Compound; Space group; Case; Method; Remark; Result
AlN; P6_3mc; I_2 stacking fault on (0001), under 3% compressive strain along the plane's normal, counting the work against that constant stress; r2SCAN; -; "expansion normal to the fault 0.117 Å; step in an electron's potential energy across the fault (going towards the cation face) -0.811 eV"
amorphous InGaZnO4 (cooled at 3 K/ps); -; "O atom (bonded to 2 In, 1 Ga and 1 Zn; to 1 In, 1 Ga and 1 Zn without the defect; 2.49 Å from the defect) at interstitial H (charge -1; as H on metal; nearest metals Ga at 1.6 Å, Zn at 2.0 Å, Zn at 2.4 Å, Ga at 3.1 Å and Zn at 3.1 Å)"; r2SCAN; "not checked against measurements; a learned potential made the glass; usually not the lowest form at this charge; without the cell's charged background, about 0.2 eV higher per unit of positive charge; with the core hole its sign may differ"; "initial-state O 1s binding-energy shift (relative to its element's mean in the defect-free film) 0.04 eV; initial-state O 1s binding-energy shift (relative to the same atom without the defect) -0.14 eV"
gas-phase dissociative electron attachment e⁻ + 2-C5F8 → C2F5⁻ + CF3CC; -; parent molecule: octafluoro-2-pentyne; PBE0-D3(BJ)//ωB97X-D3(BJ); not checked against measurements; thermochemical threshold energy at 0 K 3.53 eV
Al–Ti co-doped polar o-phase ZrO2 (Pca2_1) with Al on 12.5% and Ti on 6.25% of cation sites, compensated by vacancies on 3.12% of O sites; -; stress-free, one quasi-random Zr26Al4Ti2O62 cell; PBEsol; not checked against measurements; mean optical permittivity 5.29
β-Si3N4(0001) with 6.0 OH and 6.0 NH per nm², carrying the product of Mo(CO)6 → Mo(CO)5* + CO; -; reaction Mo(CO)5* + H2 → Mo(CO)4(H2)* + CO, 1.50 nm² cell; optB88-vdW//r²SCAN+rVV10; "not checked against measurements; the slab has a lower form"; "reaction energy (from the separated reactants to the adsorbed products) 0.79 eV; reaction energy (from the separated reactants to the separated products) 1.04 eV; desorption energy of the gaseous product 0.26 eV"
a-InGaZnO (In:Ga:Zn = 4:2:3); -; "In atom (bonded to 5 O; 3.22 Å from the defect) at interstitial H (charge -1; as a hydroxyl; nearest metals In at 2.6 Å, In at 2.7 Å, In at 3.0 Å, Zn at 3.0 Å and In at 3.2 Å)"; LAK on r²SCAN geometries; "such values missed their lab check, which had only other elements; a learned potential made the glass; metals trap two of the electrons, and in HSE06 such forms are almost never as stable as charge +1"; quadrupole coupling C_Q of ¹¹⁵In -168 MHz
methylated silica glass (SiCOH) with three Si atoms per methyl group (simulation cell Si30C10O55H30); -; reaction Si-O + NH3 → Si-NH2 + H-O of one molecule with one Si-O bond, mean over 3 typical bonds; PBE0-D3(BJ) on r²SCAN+rVV10 geometries; "the same calculation in r2SCAN+rVV10 missed its lab check on reaction energies; the glass is a bond-switching model"; reaction energy (from the free gas and the empty glass, negative if favourable) 1.07 eV
gaseous SiH3(NMe2); -; name: (dimethylamino)silane; ωB97M-V//ωB97X-D3(BJ); -; change in the cation's energy on relaxing from the neutral's geometry -0.44 eV
Zr; P6_3/mmc; Ga substituting for Zr at the I2 intrinsic stacking fault on (0001); r2SCAN; -; "distance from Ga to its nearest atom (on the site nearest the fault plane) 3.106 Å; distance from Ga to its nearest atom (far from the fault) 3.093 Å; relaxation volume (far from the fault) -10.7 Å³"
(2,4-dimethylpentadienyl)(ethylcyclopentadienyl)ruthenium adsorbed on dried amorphous SiO2, with strained, exposed Si and 1.4 free OH per nm²; -; coverage 0.69 per nm², intact; HSE06-D3//r²SCAN+rVV10; "the same calculation in r2SCAN+rVV10 missed its lab check; one small patch, and a learned potential made the glass; the surface is metastable, as it has a lower form"; adsorption energy (negative if bound) -1.13 eV
gaseous Ir(MeCp)(chd); -; 10 Pa in 100 Pa of N2, chd: 1,3-cyclohexadiene; unimolecular rate theory on ωB97M(2)//PBE0-D3(BJ); "the same calculation in ωB97M-V missed its lab check on main-group rates; faster routes may be missing"; "log10 of an upper bound on the total one-step unimolecular decomposition rate in s⁻¹ (100 °C) -35.7; log10 of an upper bound on the total one-step unimolecular decomposition rate in s⁻¹ (200 °C) -24.3; log10 of an upper bound on the total one-step unimolecular decomposition rate in s⁻¹ (300 °C) -16.7; log10 of an upper bound on the total one-step unimolecular decomposition rate in s⁻¹ (400 °C) -11.3; temperature at which an upper bound on the total one-step unimolecular decomposition rate reaches 0.01 s⁻¹ 690 °C"
aqueous conversion of [Fe(C3H4N2)(OH)(H2O)4]⁺ (octahedral, quintet, ligand bound by 1 ring N, protonated at ring N) to [Fe(C3H4N2)(OH)(H2O)3]⁺ (trigonal bipyramidal, quintet, ligand bound by 1 ring N, protonated at ring N); -; "balanced by liquid water; ligand, in any protonation state: imidazole"; ωB97M-V/SMD//B3LYP-D4 with no outer waters; not checked against measurements; standard Gibbs energy change at 25 °C -8.5 kJ/mol